Calculated properties

HISS + transition-state theory with a kT/h prefactor gives a regular Si-Si bond near the interface of SiO2 on Si(001) (model 2) (1.9 Å into the Si from interface 1, total charge 0, reaction: Si-Si + NH3 → Si-NH2 + H-Si) (remark: one path at one site in one model; an end point may not be fully relaxed; more than one step, with one saddle converged; not checked against measurements) a log10 of the ZPE-corrected reverse rate constant in s⁻¹ at 125 °C of -13.9 and a log10 of the ZPE-corrected reverse rate constant in s⁻¹ at 400 °C of -2.7. r²SCAN+rVV10 + transition-state theory with a kT/h prefactor predicts that a regular Si-O bond near the interface of HfO2/SiO2 on Si(110) (1.0 Å into the amorphous SiO2 from interface 1, the upper (110) face of Si against SiO2, total charge 0, reaction: among the atoms of Si-O + H2, a step that breaks H-H and forms O-H and Si-H) (remark: one path at one site in one model; a more direct path may be much lower; may include a change elsewhere in the stack; not checked against measurements) has a log10 of the ZPE-corrected reverse rate constant in s⁻¹ at 125 °C of 8.7 and a log10 of the ZPE-corrected reverse rate constant in s⁻¹ at 400 °C of 10.6. HISS + transition-state theory with a kT/h prefactor gives Si dangling bond back-bonded to two Si and one O near the HfO2/Si(001) interface (0.4 Å into the Si from interface 1, the upper (001) face of Si against HfO2, total charge 0, reaction: Si-H + H′2 → Si-H′ + HH′) (remark: one path at one site in one model; the products have a lower arrangement; the same calculation in HSE06 missed its lab check) a log10 of the ZPE-corrected reverse rate constant in s⁻¹ at 125 °C of -13.1 and a log10 of the ZPE-corrected reverse rate constant in s⁻¹ at 400 °C of -2.2.